Calculated properties

1. baddeleyite-type hafnium oxide, defect pair of Hf-site Si and Hf-site Al, charge 0, spin 1/2, about C1 symmetry, nucleus: O with 1 O at 2.13 Å and 3 Hf at 2.14 to 2.20 Å, with the most spin: hybrid DFT (HSE06) (remark: a lower, rearranged state exists) smallest-magnitude principal value of the ¹⁷O hyperfine tensor 11.2 MHz, ¹⁷O A-tensor eigenvalue of intermediate magnitude 12.3 MHz, oxygen-17 hyperfine interaction tensor eigenvalue farthest from zero -270 MHz, core contribution to the ¹⁷O Fermi contact term 80.5 MHz
2. zinc-blende CdTe (F-43m), vacancy of Te next to interstitial H, charge +1, C2v symmetry: RPBE at r2SCAN's lattice ⟨d(H–Cd)⟩ (defect H, 2 neighbors, 64-site cell, 1 k-point) 1.945 Å
3. alpha-aluminum fluoride, interstitial Pt atom: hybrid DFT (HSE06) (remark: this charge state isn't settled) d_min(Pt–F), q = +2 2.18 Å, d_min(Pt–F), q = +1 2.15 Å, d_min(Pt–F), q = 0 2.02 Å, d_min(Pt–Al), q = -2 2.28 Å
4. cleavage of the Al–N bond by H3PO4 in water for the Al(OH)2(H2O)-NH2 cluster model of AlN, 3 additional explicit water molecules, 1 M etchant, alternative to the lowest pathway found, incoming group binds to the metal first: r2SCAN-D4/SMD//B3LYP-D4 (remark: this method missed its lab check; the metal has fewer neighbors than in many solids, so may react far more easily than its film; the metal may hold too few waters; ωB97M-V's barriers on metals are below measured ones) overall free-energy barrier ΔG‡ (25 °C, largest climb from the reactants or any earlier minimum) 41.3 kJ/mol
5. wurtzite gallium nitride, defect pair of a Ga vacancy and Ga-site Mn, charge +1, spin 2, about C1 symmetry, nucleus: Ga with 4 N at 1.93 to 1.95 Å, 5.17 Å from the atom with the most spin: DD-PBE0 on HSE06 geometries (remark: a state with opposed spins is lower; the ground state is unsure) CQ(⁶⁹Ga) 9.35 MHz, net spin within the atom's Voronoi cell -0.003 electrons
6. F/Au(100) with 0.7 F atoms nm⁻² adsorbed on the originally clean surface, 1.34 nm^2 surface supercell: rev-vdW-DF2//r2SCAN+rVV10 (remark: r2SCAN+rVV10 missed its lab check on level shifts) electronic work function 5.58 eV, change in work function from the unmodified surface 0.27 eV
7. cubic yttrium oxide (Ia-3, cubic), defect pair of an interstitial H atom and Y-site Hf, charge -1, spin 1/2, on the Y site with 6 O at a mean 2.28 Å, about C1 symmetry, nucleus: H with 4 Y at 2.28 to 2.37 Å and 5 O at 2.54 to 2.61 Å, part of the defect, 4.23 Å from the atom with the most spin: r2SCAN on HSE06 geometries A_iso(¹H) 0.18 MHz, axial component b of the ¹H hyperfine tensor (with A∥ = a + 2b) 0.39 MHz, net spin within the atom's Voronoi cell 0.000 electrons
8. gaseous PhNO2, name: nitrobenzene: G0W0@ωB97X-D3(BJ)//ωB97X-D3(BJ) binding energy of occupied level 13, counted from the highest, with levels of like energy grouped 18.8 eV, binding energy of occupied level 14, counted from the highest, with levels of like energy grouped 19.7 eV
9. 3C-SiC (F-43m), C on Si's site next to C on Si's site, 3C polytype, charge +2, Cs symmetry, local vibrational mode: the 2nd highest of 6: HSE06 at r2SCAN's lattice (remark: the structure may be metastable in r2SCAN; may lie within the host's longitudinal optical band) harmonic vibrational frequency 1049 cm⁻¹
10. cubic BAs (F-43m), Si on As's site next to a vacancy of B, in its lowest form at each charge: DFT (r2SCAN) (remark: not checked against measurements) lowest eigenvalue of the elastic dipole tensor in charge state -1, with the Fermi level at the VBM (positive for lattice expansion) -10.5 eV, middle principal elastic dipole moment at charge -1, Fermi level at VBM (sign convention: positive expands the crystal) -3.2 eV, largest principal value of the elastic dipole tensor in charge state -1 with the Fermi level at the VBM (positive for lattice expansion) 5.0 eV
11. monoclinic (P21/c) Hf0.5Zr0.5O2 with Er on 6.25% of the cation sites and compensating vacancies on 1.56% of the O sites, clamped to the polar phase's (001) plane at +2% biaxial strain, in its own lowest orientation, one quasi-random Hf15Zr15Er2O63 cell: r2SCAN+rVV10 average QTAIM atomic charge of O -1.35 e
12. reaction of SiHI2CH3 with HI to form SiHI3 and CH4 in the gas phase: transition-state theory with Eckart tunneling on PW6B95-D3(BJ)//ωB97X-D3(BJ) (remark: the same calculation in ωB97M-V missed its lab check on rates) log10 k_HPL at 100 °C (k in cm³/molecule/s) -38.8, log10 k_HPL at 200 °C (k in cm³/molecule/s) -33.5, log10 k_HPL at 300 °C (k in cm³/molecule/s) -30.0, log10 k_HPL at 400 °C (k in cm³/molecule/s) -27.5
13. germanium-I, substitutional Ta impurity, at the measured lattice, charge -1, spin 1, about Td symmetry, nucleus: Ta with 4 Ge at 2.52 Å, part of the defect and with the most spin: DD-PBE0 on HSE06 geometries (remark: transition-metal guests' couplings missed their lab check; the orbital term is left out, and may be large; the isotropic part lacks core polarization) tantalum-181 axial hyperfine constant (A∥ − a)/2 0.00 MHz
14. monoclinic ZrO2 (P21/c), Cl on O's site next to interstitial O, charge -2, spin 1/2, on the O site with 3 Zr at a mean 2.09 Å, about C1 symmetry, nucleus: Zr with 7 O at 2.05 to 2.28 Å, 5.63 Å from the atom with the most spin: hybrid DFT (HSE06) (remark: hardly checked against measurements for such a metal; much of the isotropic part may be the PAW potential's error; the isotropic part is numerically unsure by about 3 MHz; the orbital term is left out, and may be large; the isotropic part lacks core polarization) zirconium-91 principal hyperfine coupling (smallest in magnitude) -4.66 MHz, ⁹¹Zr hyperfine interaction tensor eigenvalue of second-largest magnitude -5.29 MHz, zirconium-91 principal hyperfine coupling (largest in magnitude) -5.50 MHz
15. excess oxygen atom in a-Ti47N33O20, before zero-point correction, for one supercell, atom in its lowest-energy position 1.88 Å, 1.92 Å, 2.02 Å and 2.09 Å from four nearby Ti atoms: DFT (r2SCAN) (remark: not checked against measurements; a learned potential made the glass) incorporation energy per atom at the most stable site (triplet O2 gas reference) -4.85 eV
16. clean RuAl(110), ordered monolayer of the carboxylic acid C3H6O2 (R-COOH → RCOO* + ½ H2, R = ethyl): rev-vdW-DF2 (remark: this kind of calculation missed its lab check; r2SCAN+rVV10's magnetism here may be an artefact) optimal packing density among 3.19, 3.99 and 5.32 (lowest energy per molecule) 5.32 molecules/nm²
17. excess nitrogen atom in a-W4N, one simulation cell, highest-energy saddle on the lowest-barrier system-spanning path, near neighbours W 1.91, 1.96, 2.03, 2.17 Å, without ZPE: DFT (r2SCAN) (remark: not checked against measurements; the glass itself settled at a saddle, which makes this unsure; exchange with the host's own atoms wasn't searched, and may be easier; for H in metallic glasses such barriers are mostly above the measured ones; a learned potential made the glass) activation energy Qp for permeation from gaseous N2 on a per-atom basis 1.19 eV
18. aqueous H2O2–HCl oxidation of the Ge–H bond of GeH2(GeH3)–H as a molecular model of germanium, +3 explicit H2O, [preassociated etchant] = 1 M, one-step oxidation: r2SCAN-D4/SMD//B3LYP-D4 (remark: this method missed its lab check; B3LYP-D4 and ωB97M-V disagree, so the saddle may be misplaced; ωB97M-V's barriers for Ge and SiGe are far above those from measured etch rates) overall free-energy barrier ΔG‡ (25 °C, largest climb from the reactants or any earlier minimum) 75.7 kJ/mol, log10 of the reaction rate per bond in 1/s from the Eyring equation at 25 °C with the preassociated etchant complex at 1 M -0.5
19. the gas-phase ligand exchange WOF4 + Al(C2H5)3 → WO(C2H5)F3 + Al(C2H5)2F: r2SCAN-D4//ωB97X-D3(BJ) (remark: not checked against measurements) enthalpy change at 298 K from the separated reactants to the singlet activated complex of step 2 of 2 -60.1 kJ/mol
20. tetragonal rutile tin dioxide, defect pair of Sn-site Zn and Sn-site Nb, charge 0, spin 1/2, about Cs symmetry, nucleus: Sn with 6 O at 2.00 to 2.17 Å, 2.17 Å from the atom with the most spin: hybrid DFT (HSE06) (remark: the isotropic part lacks core polarization) smallest-magnitude ¹¹⁹Sn A-tensor principal component 107 MHz, A(¹¹⁹Sn) principal value (middle in magnitude) 113 MHz, largest-magnitude principal value of the ¹¹⁹Sn hyperfine tensor 128 MHz
21. wurtzite AlN (P63mc), Ca on Al's site next to Li on Al's site, charge 0, spin 1/2, about C1 symmetry, nucleus: Li with 4 N at 1.87 to 2.04 Å, part of the defect, 2.04 Å from the atom with the most spin: DD-PBE0 on HSE06 geometries isotropic hyperfine constant a(⁷Li) -4.71 MHz, dipolar HFCC A_dip of ⁷Li (A∥ = A_iso + 2A_dip) -2.40 MHz, net spin within the atom's Voronoi cell 0.046 electrons
22. gas-phase ligand exchange between WOCl4 and Ga(CH3)3 to form WO(CH3)Cl3 and Ga(CH3)2Cl: transition-state theory with Eckart tunneling on PBE0-D3(BJ)//ωB97X-D3(BJ) (remark: not checked against measurements; one step's saddle wasn't found in DFT; overstated, as the saddle lies below the reactants) log10 k_HPL at 100 °C (k in cm³/molecule/s) -15.9, log10 k_HPL at 200 °C (k in cm³/molecule/s) -15.8, log10 k_HPL at 300 °C (k in cm³/molecule/s) -15.7, log10 k_HPL at 400 °C (k in cm³/molecule/s) -15.5
23. diffusion of the pair of substitutional C and a vacancy on Si sites in bulk C11b WSi2: DFT (PBEsol) (remark: not checked against measurements) barrier to migration 1.92 eV
24. reaction Mo(CH2CHCH2)Cp(CO)2* → Mo(CH2CHCH2)Cp(CO)* + CO* on Mo(110) precovered with 11.4 H per nm², cell cross-section 1.75 nm^2: harmonic transition-state theory on RPBE//rev-vdW-DF2 (remark: the barrier may be far too high, as the top wasn't joined to the reactant; no saddle, as the path falls straight to the products; may be too fast, as any rise to the separated fragments isn't counted) log10 of the reactive sticking coefficient at 300 °C, neglecting site blocking by the layer -8.9
25. gaseous InCl(OMe), name: chloro(methoxo)indium: G0W0@ωB97X-D3(BJ)//ωB97X-D3(BJ) (remark: not checked against measurements) binding energy of occupied level 1, counted from the highest, with levels of like energy grouped 8.8 eV, binding energy of occupied level 2, counted from the highest, with levels of like energy grouped 10.4 eV, binding energy of occupied level 3, counted from the highest, with levels of like energy grouped 10.5 eV, binding energy of occupied level 4, counted from the highest, with levels of like energy grouped 11.4 eV, binding energy of occupied level 5, counted from the highest, with levels of like energy grouped 11.4 eV, binding energy of occupied level 6, counted from the highest, with levels of like energy grouped 12.7 eV
26. α-quartz SiO2(0001) with 9.7 F per nm², etch step (*O)SiF3 + H(g) → *O• + SiHF3(g) (H• breaking the last Si-O back bond, from the Si side; once the site has reacted with 1 HF), 1.44 nm² cell: HSE06-D3(BJ)//r2SCAN+rVV10 with a ωB97M-V cluster correction (remark: r2SCAN+rVV10 missed its lab check on barriers; a lower path may exist; its electronic state is in doubt; semilocal DFT tends to lower or remove radicals' barriers) activation barrier relative to the adsorbed reactants 2.57 eV, transition-state energy relative to the separated reactants 2.60 eV, reverse barrier height measured from the adsorbed product state 0.89 eV
27. (001) silicon with a nitrided SiO2 dielectric, added F atom (bonded to 1 Si at 1.61 Å; 0.7 Å into the amorphous SiO2 from the interface) at a Si dangling bond (backed by three Si, a model of the Pb1 centre) with added F (charge 0; at the interface) in a stack: PBEsol ΔSCF on HSE06 geometries (remark: atoms' shifts narrowly missed their lab check; one small model of the interface) F 1s BE (vs. Si VBM, calibrated to one measured peak) 685.46 eV
28. amorphous In-Zn oxide (In:Zn = 1:3), In atom (bonded to 5 O; 3.15 Å from the defect) at an O vacancy holding two H (charge +2; as one H on metal and a hydroxyl; the missing O was bonded to 4 Zn; nearest metals Zn at 1.9 Å, Zn at 1.9 Å, Zn at 2.1 Å, Zn at 3.2 Å and Zn at 3.4 Å): LAK on r2SCAN geometries (remark: such values missed their lab check, which had only other elements; a learned potential made the glass) C_Q(¹¹⁵In) -224 MHz
29. bare Ta(110) surface, ordered monolayer of the carboxylic acid C3H6O2 (R-COOH → RCOO* + ½ H2, R = ethyl), 3.72 molecules per square nanometre, with 2 in the computational cell: BEEF-vdW on rev-vdW-DF2 geometries (remark: not checked against measurements; a carboxylate has bent over, and binds through its carbon too) monolayer formation energy per molecule from the uncoated substrate and the vapor (negative values favorable) -3.03 eV
30. zinc-blende indium phosphide, In-site K, 1×10²⁰ cm⁻³ defects in the -2 charge state, K displaced from the lattice site on relaxation, without phonon–carrier scattering: PBEsol (partly with r2SCAN force constants) + T-matrix and Boltzmann transport (remark: the same calculation in r2SCAN missed its lab check on dopants that give free carriers; the defect's scattering is probably a little low) lattice thermal conductivity (T = 300 K, boundary mean free path Λb = 20 nm) 2.81 W/m-K, lattice thermal conductivity (T = 300 K, boundary mean free path Λb = 100 nm) 4.69 W/m-K, lattice thermal conductivity (T = 300 K, boundary mean free path Λb = 1000 nm) 7.29 W/m-K
31. InGaZnO4 (P2/m), Al on Zn's site next to a vacancy of Ga, with its cations ordered, net spin 1 μB at charge +1 and 0 μB at charge 0: DFT (r2SCAN) (remark: one charge is never the lowest (negative U); the spin is unsure; such values missed their lab check) effective phonon energy ħΩ in charge state +1, along the +1/0 configuration coordinate 18 meV, Franck–Condon energy EFC in final charge state 0, from the ground-state geometry of initial charge state +1 1.34 eV, Huang–Rhys factor for lattice relaxation after the charge-state change +1 → 0, evaluated in charge state 0 60, effective phonon energy ħΩ in charge state 0, along the +1/0 configuration coordinate 19 meV
32. amorphous InGaO_x (In/Ga = 2/1), O atom (bonded to 3 In; 3.92 Å from the defect) at an O vacancy holding one H (charge +1; as H on metal; the missing O was bonded to 2 In and 1 Ga; nearest metals Ga at 1.9 Å, In at 2.3 Å, In at 2.6 Å, In at 3.2 Å and In at 3.4 Å): DFT (r2SCAN) (remark: not checked against measurements; a learned potential made the glass; without the cell's charged background, about 0.2 eV higher per unit of positive charge; with the core hole its sign may differ) initial-state ΔBE(O 1s) vs. the O mean in the defect-free film -0.45 eV, defect-induced initial-state shift in the O 1s binding energy of the same atom 0.26 eV